* CoFe2 in Fd-3m: HSE06 (remark: doubtful) formation energy 0.1 eV per atom
* Ga4NP3 in P3m1: HSE06 (remark: doubtful: it includes the strain energy of another functional's geometry) formation energy -0.3 eV per atom
* BiIn2S in R-3m: r2SCAN (remark: doubtful: it relaxed to a cell whose proportions differ from the given one's by over 8%) formation energy -0.2 eV per atom
* InPS3Se in P1: revTPSS (remark: doubtful: it includes the strain energy of another functional's geometry) formation energy -0.3 eV per atom
* RbCsH4N2 in Pm: RPA@r2SCAN (remark: doubtful: it includes the strain energy of another functional's geometry) formation energy -0.3 eV per atom
* ZnIn3PTe2Se2 in P1: WC (remark: doubtful: it includes the strain energy of another functional's geometry) formation energy -0.4 eV per atom
* Hf4N4SO in Cmmm: PBEsol formation energy -1.9 eV per atom
* NiMo3Ta2 in R-3m: HSE06 (remark: doubtful: it includes the strain energy of another functional's geometry) formation energy 0.0 eV per atom